tetragonal MgHg4S5 (space group #119) was studied in DFT-HSE06, where its net magnetic moment μ equals 0.00 μB/atom.

Within r²SCAN+rVV10, monoclinic Hf3SnO8 (space group #3) is found to have a net magnetic moment μ of 0.00 μB/atom.

stannite Cu2CdSiTe4 was studied in Boltzmann equation in r²SCAN+rVV10, where its coherence fraction κC/(κP + κC) at 300 K from r2SCAN BTE calculations equals 2.00 %, its κph anisotropy ratio (max/min, 300 K, r2SCAN-BTE) equals 1.28, its minimum over directions of the lattice thermal conductivity κl at 300 K from r2SCAN Boltzmann transport equals 4.18 W/(m K), its ⟨Γ/ω⟩ (phonon BTE, r2SCAN, 300 K) equals 1.60 %, its lattice thermal conductivity (κxx + κyy + κzz)/3 at 300 K (r2SCAN, BTE) equals 4.97 W/(m K) and its direction-averaged lattice thermal conductivity κL for 20 nm grains at 300 K from dispersion-corrected r2SCAN equals 1.366 W/(m K).

CoMn2O4 (space group I41/amd) was studied in r²SCAN+U, where its wavenumber of the softest optical phonon equals 129 cm^-1.

Within DFT-HSE06, ZnScGaO4 (space group P4322) is found to have a computed minimum direct band gap of 5.12 eV and a computed fundamental gap including spin–orbit effects of 5.09 eV.

a (11-23)-oriented rhombohedral Hf6ON surface (space group #148) was studied in DFT-r2SCAN, where its surface energy γ equals 2.06 J m⁻².

Within r²SCAN+rVV10, Ba3ScTe5 (space group P63/mcm) is found to have a V/N of 34.3 Å^3/atom.

Within DFT-PBEsol, a (10-14)-oriented LiNbO3-type zinc metastannate surface (remark: may be polar) is found to have a surface energy γ of 1.44 J m⁻².

Within r²SCAN+rVV10, trigonal HgCdS2 (space group #156) is found to have a crystallographic density Dx of 6.18 g/cm3, a ΔE vs. competing phases of 25 meV/atom and an E_coh of 2.55 eV per atom.

Within DFT-HSE06, orthorhombic MgAl2SiN4 (space group #31) (temperature: 300) is found to have a phonon thermal conductivity along c at 300 K from Boltzmann transport calculations with the HSE06 hybrid functional of 105.66 W/(m K).

a (301)-oriented tetragonal Nb5Ga3 surface (space group #140) was studied in DFT-PBEsol, where its work function φ equals 4.17 eV.

Within Boltzmann equation in r²SCAN, with Ba's mass set to 24, BaNiO3 (space group P63cm) (temperature: 300, grain: 20, mass of: Ba, mass: 24.0) is found to have a share of κ_lat due to interband phonon tunnelling at 300 K (r2SCAN, Boltzmann equation, mass substitution on one element) of 7.99 %, a r2SCAN BTE 4ph share of heat-carrying phonon scattering at T = 300 K with mass substitution on one element of 14.0 %, a phonon mean free path at 50% cumulative lattice thermal conductivity at 300 K (BTE, r2SCAN, one element's mass changed) of 15.9 nm, an a-axis lattice thermal conductivity κ_lat at 300 K with mass substitution on one element (r2SCAN, phonon BTE) of 4.12 W/(m K), a r2SCAN lattice thermal conductivity κ_lat in the b direction at 300 K from the Boltzmann transport equation with one element's mass altered of 4.12 W/(m K) and a r²SCAN Boltzmann transport lattice thermal conductivity κ_lat along c at 300 K with an artificial mass for one element of 28.26 W/(m K).